With r²SCAN, we obtain for Va_{Ti}-Pt_{Ti} in alpha-Ti (No. 194) (most stable configuration on the diffusion path) an on-site magnetic moment of the solute of 0.0 Bohr magnetons and a defect-induced change in total magnetic moment of 0.2 Bohr magnetons.